{"compound": "ZrSSe", "system": "sheet", "method": "r2SCAN", "remark": "doubtful", "electron affinity [eV]": 5.07}
{"compound": "AgP2BiSe6", "system": "sheet, +3% biaxial strain in its plane", "method": "PW91", "electron affinity [eV]": 4.45}
{"compound": "Sn2SSe", "system": "atomically thin sheet", "method": "PBE0@PBE", "electron affinity [eV]": 2.78}
{"compound": "SnS2", "system": "atomically thin sheet", "method": "LDA", "electron affinity [eV]": 5.40}